DFT results

Compound & Space group & Theory & Volume [Å³ per atom] \\
\hline
Ta7Ni6 & R-3m & DFT (r2SCAN) & 14 \\